* amorphous indium gallium oxide with an atomic In:Ga ratio of 1:5, Ga atom (with a share of the trapped electrons; neighbours O at 1.91, 1.94 and 1.95 Å; nearest metal Ga at 2.43 Å; 1.55 Å from the defect) at an O vacancy with one H 2.9 Å away (charge -1; as H on metal; the missing O was bonded to 4 Ga; the metals nearest to the vacant site are Ga at 1.4 Å, Ga at 1.5 Å, Ga at 2.4 Å, Ga at 3.5 Å and Ga at 3.8 Å): HSE06 ΔSCF on r2SCAN geometries (remark: not checked against measurements; a learned potential made the glass; metals trap two of the electrons, and in HSE06 such forms are almost never as stable as charge +1; without the cell's charged background, about 0.2 eV higher per unit of positive charge) Ga 2p BE shift vs. mean Ga BE of the defect-free film -0.35 eV
* cubic GaAs, complex formed by an As-on-Ga antisite and substitutional C on the As site, charge -1, atom: Ga with 1 C at 2.05 Å and 3 As at 2.49 to 2.52 Å, 2.0 Å from the defect: PBEsol ΔSCF on r2SCAN geometries (remark: such values missed their lab check, which had only other elements; one k-point can split like atoms by about 0.3 eV) Ga 2p XPS chemical shift relative to the defect-free host -0.30 eV
* GaN(0001) with an overlayer of Al$_2$O$_3$, Ga atom (bonded to 4 N at 1.92 to 2.10 Å; 4.6 Å from the defect's centre; 1.5 Å into the GaN from the interface at the Ga face (0001) of GaN) at a Ga vacancy (charge -3; 6.1 Å into the GaN from the interface at the Ga face (0001) of GaN) in a stack: r2SCAN ΔSCF on HSE06 geometries (remark: atoms' shifts narrowly missed their lab check; one small model of the interface; the glass has partly ordered) shift in the gallium 2p core-electron binding energy from its mean inside the pristine GaN -0.76 eV
* a-HfO$_2$/a-InGaZn$_4$O$_7$ stack, Ga atom (bonded to 3 O at 1.86 to 1.92 Å and 1 N at 1.87 Å; bonded to the added N; 0.6 Å into the amorphous InGaZn4O7 from the interface) at an O vacancy with added N (charge -1; 0.9 Å into the amorphous InGaZn4O7 from the interface) in a stack: HSE06 ΔSCF (remark: atoms' shifts narrowly missed their lab check; one small model of the interface) Ga 2p core-level shift (CLS) referenced to the same atom in the defect-free cell -0.50 eV
* amorphous Ga-Zn oxide (Ga:Zn = 1:2), Ga atom (neighbours O at 1.83, 1.83, 1.84 and 1.92 Å; nearest metal Zn at 3.05 Å), defect-free, quenched sample 3: r2SCAN ΔSCF (remark: not checked against measurements; a learned potential made the glass) Ga 2p BE shift vs. mean Ga BE of the defect-free film -0.33 eV
* Al$_2$O$_3$/In$_{0.5}$Ga$_{0.5}$As(001) stack (As-terminated substrate), Ga atom (bonded to 3 As at 2.41 to 2.45 Å; 3.5 Å from the defect's centre; 2.9 Å into the In0.5Ga0.5As from the interface) at an As dangling bond (backed by one As, one Ga and one In) with O in place of the As (charge 0; 1.5 Å into the In0.5Ga0.5As from the interface) in a stack: HSE06 ΔSCF (remark: atoms' shifts narrowly missed their lab check; one small model of the interface; the alloy is an ordered stand-in) shift in the gallium 2p core-electron binding energy from its mean inside the pristine In$_{0.5}$Ga$_{0.5}$As 0.37 eV
* amorphous In-Ga-Zn oxide (In:Ga:Zn = 3:2:1), Ga atom (neighbours O at 1.81, 1.83, 1.87 and 1.99 Å; nearest metal In at 3.04 Å), defect-free, quenched sample 3: r2SCAN ΔSCF (remark: not checked against measurements; a learned potential made the glass) Ga 2p BE shift vs. mean Ga BE of the defect-free film 0.30 eV
* amorphous gallium zinc oxide with an atomic Ga:Zn ratio of 2:1, Ga atom (neighbours O at 1.87, 1.91, 1.98 and 2.00 Å; H at 1.68 Å; nearest metal Ga at 2.88 Å; 1.68 Å from the defect) at an O vacancy holding one H (charge +1; as H on metal; the missing O was bonded to 2 Ga and 1 Zn; nearest metals Ga at 1.7 Å, Zn at 1.8 Å, Ga at 3.0 Å, Zn at 3.3 Å and Ga at 3.5 Å): LAK ΔSCF on r2SCAN geometries (remark: not checked against measurements; a learned potential made the glass; without the cell's charged background, about 0.2 eV higher per unit of positive charge) Ga 2p BE shift vs. mean Ga BE of the defect-free film 0.12 eV
* amorphous In-Ga oxide (In:Ga = 1:2), Ga atom (neighbours O at 1.79, 1.89 and 1.90 Å; H at 1.53 Å; nearest metal Ga at 3.06 Å; 1.53 Å from the defect) at interstitial H (charge -1; as H on metal; nearest metals Ga at 1.5 Å, Ga at 1.9 Å, Ga at 2.8 Å, In at 3.0 Å and Ga at 3.1 Å): LAK ΔSCF on r2SCAN geometries (remark: not checked against measurements; a learned potential made the glass; usually not the lowest form at this charge; without the cell's charged background, about 0.2 eV higher per unit of positive charge) Ga 2p BE shift vs. mean Ga BE of the defect-free film 0.04 eV
* a-Al$_2$O$_3$/a-In$_3$GaZn$_2$O$_8$ stack, Ga atom (bonded to 5 O at 1.84 to 2.11 Å; 3.0 Å from the defect's centre; at the interface) at an O vacancy with added N (charge +3; spin moment 2 μB; 1.1 Å into the amorphous In3GaZn2O8 from the interface) in a stack: PBEsol ΔSCF on HSE06 geometries (remark: atoms' shifts narrowly missed their lab check; one small model of the interface; the mean of any spin-split line; includes a wider rearrangement of the stack; atoms move off their sites) Ga 2p XPS peak shift toward higher binding energy from the average position inside the amorphous In$_3$GaZn$_2$O$_8$ before the defect is introduced 1.04 eV
* amorphous mixed oxide of indium, gallium and zinc in the atomic proportions 1:3:2, nearest metal to an H on metal at an O vacancy holding two H (charge +2): LAK ΔSCF on r2SCAN geometries (remark: not checked against measurements; a learned potential made the glass; without the cell's charged background, about 0.2 eV higher per unit of positive charge; some sites include a lasting rearrangement of the glass) Ga 2p BE shift vs. the defect-free film's Ga mean (average of 7 Ga sites) 0.45 eV, ΔE$_B$(Ga 2p) relative to the Ga average in the defect-free film (minimum of 7 Ga sites) -0.20 eV, maximum ΔE$_B$(Ga 2p) over 7 Ga-occupied sites, referenced to the mean for Ga in the defect-free film 0.89 eV
* amorphous In-Ga-Zn oxide (In:Ga:Zn = 5:1:3), Ga atom (with a share of the trapped electrons; neighbours O at 1.88, 1.95 and 1.97 Å; nearest metal In at 2.64 Å; 4.63 Å from the defect) at interstitial H (charge -1; as a hydroxyl; nearest metals Zn at 2.6 Å, Zn at 2.6 Å, In at 2.6 Å, In at 2.6 Å and Ga at 2.7 Å): LAK ΔSCF on r2SCAN geometries (remark: not checked against measurements; a learned potential made the glass; metals trap two of the electrons, and in HSE06 such forms are almost never as stable as charge +1; includes a lasting rearrangement of the glass; without the cell's charged background, about 0.2 eV higher per unit of positive charge) Ga 2p BE shift vs. mean Ga BE of the defect-free film 0.04 eV
* a-HfO$_2$/a-In$_3$GaZn$_2$O$_8$ stack, Ga atom (bonded to 1 H at 1.69 Å and 3 O at 1.79 to 1.85 Å; bonded to the added H; 1.0 Å into the amorphous In3GaZn2O8 from the interface) at an O vacancy with added 2 H (charge +2; 0.4 Å into the amorphous In3GaZn2O8 from the interface) in a stack: HSE06 ΔSCF (remark: atoms' shifts narrowly missed their lab check; one small model of the interface) Ga 2p XPS peak shift toward higher binding energy from the average position inside the amorphous In$_3$GaZn$_2$O$_8$ before the defect is introduced 0.96 eV
* alpha-Al$_2$O$_3$, complex formed by substitutional Ga on the Al site and substitutional Si on the Al site, charge -1, atom: Ga with 6 O at 2.10 to 2.58 Å, part of the defect: PBEsol ΔSCF on r2SCAN geometries (remark: such values missed their lab check, which had only other elements) Ga 2p XPS chemical shift vs. Ga on the Al site (q = 0) -2.42 eV
* amorphous In-Ga-Zn oxide (In:Ga:Zn = 3:1:1), Ga atom (with a share of the trapped electrons; neighbours O at 1.93, 1.94 and 2.00 Å; nearest metal In at 2.66 Å; 2.24 Å from the defect) at an O vacancy holding one H (charge -1; as H on metal; the missing O was bonded to 2 In and 1 Ga; nearest metals In at 2.0 Å, Ga at 2.2 Å, In at 2.3 Å, In at 3.4 Å and Ga at 3.6 Å): LAK ΔSCF on r2SCAN geometries (remark: not checked against measurements; a learned potential made the glass; metals trap two of the electrons, and in HSE06 such forms are almost never as stable as charge +1; without the cell's charged background, about 0.2 eV higher per unit of positive charge) Ga 2p BE shift vs. mean Ga BE of the defect-free film 0.07 eV
* amorphous mixed oxide of indium, gallium and zinc in the atomic proportions 1:4:1, Ga atom (neighbours O at 1.79, 1.81 and 1.86 Å; H at 1.71 Å; nearest metal Zn at 3.05 Å; 1.71 Å from the defect) at an O vacancy holding one H (charge +1; as H on metal; the missing O was bonded to 1 In, 1 Ga and 1 Zn; nearest metals Ga at 1.9 Å, In at 2.1 Å, Zn at 2.2 Å, Ga at 3.5 Å and Zn at 3.6 Å): LAK ΔSCF on r2SCAN geometries (remark: not checked against measurements; a learned potential made the glass; without the cell's charged background, about 0.2 eV higher per unit of positive charge) Ga 2p BE shift vs. mean Ga BE of the defect-free film 0.05 eV
* amorphous mixed oxide of indium, gallium and zinc in the atomic proportions 1:1:2, Ga atom (neighbours O at 1.82, 1.85 and 1.86 Å; H at 1.65 Å; nearest metal Ga at 3.01 Å; 1.65 Å from the defect) at an O vacancy holding one H (charge +1; as H on metal; the missing O was bonded to 1 Ga and 2 Zn; nearest metals Ga at 1.9 Å, Zn at 1.9 Å, Zn at 2.5 Å, Ga at 3.3 Å and Zn at 3.4 Å): HSE06 ΔSCF on r2SCAN geometries (remark: not checked against measurements; a learned potential made the glass; without the cell's charged background, about 0.2 eV higher per unit of positive charge) Ga 2p BE shift vs. mean Ga BE of the defect-free film 0.38 eV
* amorphous In-Ga oxide (In:Ga = 2:1), Ga atom (neighbours O at 1.82, 1.85 and 1.86 Å; H at 1.57 Å; nearest metal Ga at 3.14 Å; 1.57 Å from the defect) at an O vacancy holding one H (charge -1; as H on metal; the missing O was bonded to 1 In and 2 Ga; nearest metals In at 1.7 Å, Ga at 1.9 Å, Ga at 2.4 Å, In at 3.2 Å and Ga at 3.4 Å): LAK ΔSCF on r2SCAN geometries (remark: not checked against measurements; a learned potential made the glass; it may ionize in a larger cell; metals trap two of the electrons, and in HSE06 such forms are almost never as stable as charge +1; without the cell's charged background, about 0.2 eV higher per unit of positive charge) Ga 2p BE shift vs. mean Ga BE of the defect-free film -0.50 eV
* GaN(1-100) with an overlayer of SiO$_2$, Ga atom (bonded to 3 N at 1.99 to 2.02 Å; 0.0 Å from the defect's centre; 0.6 Å into the GaN from the interface) at a Ga dangling bond (backed by three N) (charge 0; spin moment 1 μB; 0.6 Å into the GaN from the interface) in a stack: PBEsol ΔSCF on HSE06 geometries (remark: atoms' shifts narrowly missed their lab check; one small model of the interface; the mean of any spin-split line) Ga 2p core-level shift (CLS) referenced to the same atom in the defect-free cell 0.12 eV
* non-crystalline Ga$_2$O$_3$, Ga atom (with a share of the trapped electrons; neighbours O at 1.89, 1.91 and 2.00 Å; nearest metal Ga at 2.46 Å; 2.48 Å from the defect) at interstitial H (charge -1; as a hydroxyl; nearest metals Ga at 2.5 Å, Ga at 2.6 Å, Ga at 3.1 Å, Ga at 3.1 Å and Ga at 3.2 Å): LAK ΔSCF on r2SCAN geometries (remark: not checked against measurements; a learned potential made the glass; metals trap two of the electrons; includes a lasting rearrangement of the glass; without the cell's charged background, about 0.2 eV higher per unit of positive charge) Ga 2p BE shift vs. mean Ga BE of the defect-free film -0.82 eV
* amorphous gallium zinc oxide with an atomic Ga:Zn ratio of 5:1, Ga atom (neighbours O at 1.80, 1.86 and 1.94 Å; H at 1.55 Å; nearest metal Ga at 2.84 Å; 1.55 Å from the defect) at interstitial H (charge -1; as H on metal; nearest metals Ga at 1.5 Å, Zn at 2.1 Å, Ga at 2.5 Å, Ga at 2.8 Å and Ga at 2.9 Å): HSE06 ΔSCF on r2SCAN geometries (remark: not checked against measurements; a learned potential made the glass; usually not the lowest form at this charge; without the cell's charged background, about 0.2 eV higher per unit of positive charge) Ga 2p BE shift vs. mean Ga BE of the defect-free film -0.36 eV
* Si$_3$N$_4$/GaN structure with polar interfaces, Ga atom (bonded to 3 N at 1.97 to 2.07 Å and 1 Ga at 2.76 Å; 1.8 Å from the defect's centre; 4.1 Å into the GaN from the interface at the N face (000-1) of GaN) at an N vacancy (charge -1; 3.3 Å into the GaN from the interface at the N face (000-1) of GaN) in a stack: r2SCAN ΔSCF on HSE06 geometries (remark: atoms' shifts narrowly missed their lab check; one small model of the interface) shift in the gallium 2p core-electron binding energy from its mean inside the pristine GaN -0.61 eV
* amorphous In-Ga-Zn oxide (In:Ga:Zn = 2:1:3), Ga atom (neighbours O at 1.82, 1.85 and 1.86 Å; H at 1.67 Å; nearest metal Zn at 2.94 Å; 1.67 Å from the defect) at an O vacancy holding one H (charge -1; as H on metal; the missing O was bonded to 1 Ga and 3 Zn; nearest metals Ga at 1.8 Å, Zn at 1.9 Å, Zn at 2.5 Å, Zn at 2.9 Å and Zn at 3.3 Å): LAK ΔSCF on r2SCAN geometries (remark: not checked against measurements; a learned potential made the glass; it may ionize in a larger cell; metals trap two of the electrons, and in HSE06 such forms are almost never as stable as charge +1; without the cell's charged background, about 0.2 eV higher per unit of positive charge) Ga 2p BE shift vs. mean Ga BE of the defect-free film 0.11 eV
* amorphous mixed oxide of indium, gallium and zinc in the atomic proportions 2:1:2, Ga atom (neighbours O at 1.85, 1.85 and 1.86 Å; H at 1.61 Å; nearest metal In at 3.03 Å; 1.61 Å from the defect) at an O vacancy holding one H (charge +1; as H on metal; the missing O was bonded to 2 Ga and 1 Zn; nearest metals Ga at 1.7 Å, Zn at 2.1 Å, Ga at 2.8 Å, Zn at 2.9 Å and In at 3.4 Å): r2SCAN ΔSCF (remark: not checked against measurements; a learned potential made the glass; includes a lasting rearrangement of the glass; without the cell's charged background, about 0.2 eV higher per unit of positive charge) Ga 2p BE shift vs. mean Ga BE of the defect-free film 0.49 eV
* amorphous mixed oxide of indium, gallium and zinc in the atomic proportions 2:3:1, Ga atom (with a share of the trapped electrons; neighbours O at 1.91, 1.92 and 1.93 Å; nearest metal Ga at 2.47 Å; 2.02 Å from the defect) at an O vacancy (charge 0; the missing O was bonded to 2 Ga and 1 Zn; nearest metals Ga at 0.9 Å, Ga at 2.0 Å, Zn at 2.2 Å, Zn at 2.9 Å and Ga at 3.2 Å): r2SCAN ΔSCF (remark: not checked against measurements; a learned potential made the glass; includes a lasting rearrangement of the glass) Ga 2p BE shift vs. mean Ga BE of the defect-free film -0.20 eV
* amorphous indium gallium oxide with an atomic In:Ga ratio of 1:1, nearest metal to an H on metal at an O vacancy holding two H (charge 0): HSE06 ΔSCF on r2SCAN geometries (remark: not checked against measurements; a learned potential made the glass; some sites include a lasting rearrangement of the glass) Ga 2p BE shift vs. the defect-free film's Ga mean (average of 9 Ga sites) -0.11 eV, ΔE$_B$(Ga 2p) relative to the Ga average in the defect-free film (minimum of 9 Ga sites) -0.45 eV, maximum ΔE$_B$(Ga 2p) over 9 Ga-occupied sites, referenced to the mean for Ga in the defect-free film 0.25 eV, 1σ spread of the Ga 2p core-level binding-energy shift over 9 sites where that atom is Ga 0.24 eV, Ga 2p core-level shift (CLS) from the mean Ga 2p binding energy of the defect-free film, averaged over the 6 sites with 3 O and 1 H nearest neighbours 0.01 eV, Ga 2p core-level shift (CLS) from the mean Ga 2p binding energy of the defect-free film, averaged over the 3 sites with 4 O and 1 H nearest neighbours -0.35 eV
* amorphous gallium zinc oxide with an atomic Ga:Zn ratio of 1:1, Ga atom (with a share of the trapped electrons; neighbours O at 1.85, 1.88 and 2.09 Å; nearest metal Ga at 2.52 Å; 1.67 Å from the defect) at an O vacancy holding one H (charge -1; as H on metal; the missing O was bonded to 2 Ga and 1 Zn; nearest metals Ga at 1.2 Å, Ga at 1.7 Å, Zn at 2.7 Å, Ga at 3.5 Å and Zn at 3.6 Å): HSE06 ΔSCF on r2SCAN geometries (remark: not checked against measurements; a learned potential made the glass; metals trap two of the electrons; without the cell's charged background, about 0.2 eV higher per unit of positive charge) Ga 2p BE shift vs. mean Ga BE of the defect-free film 0.03 eV
* zinc-blende GaP (F-43m), Li on Ga's site, charge -2, atom: Ga with 4 P at 2.31 to 2.38 Å, 3.8 Å from the defect: HSE06 ΔSCF on r2SCAN geometries (remark: such values missed their lab check, which had only other elements; one k-point can split like atoms by about 0.3 eV) Ga 2p XPS chemical shift relative to the defect-free host -0.68 eV